- AlFe4Zr (#216), (110) surface plane, slab: large: RPBE adsorption energy of S by RPBE -2.38 eV
- CuNi4U (#216), (110) surface plane: RPBE adsorption energy of S by RPBE -2.28 eV
- GeLa2Ni3 (#166), (0001) surface plane, slab: large: RPBE adsorption energy of S by RPBE -2.42 eV
- Mn11Sb8 (#62), (001) surface plane: RPBE adsorption energy of S by RPBE -1.81 eV